Simulation summary

| formula | system | functional | remark | barrier height measured from the adsorbed state [eV] | apparent barrier (transition state vs. separated reactants) [eV] |
|---|---|---|---|---|---|
| a-SiO<sub>2</sub> with an OH site density of 4.1 sites/nm² | reaction O-H* + HBpin → O-B(pin)* + H2 (HBpin = pinacolborane), cell footprint 1.45 nm² | ωB97M-V//r2SCAN+rVV10 | r2SCAN+rVV10 missed its lab check on barriers; one patch of a glass that a learned potential made; the slab has a lower form | 1.52 | 0.48 |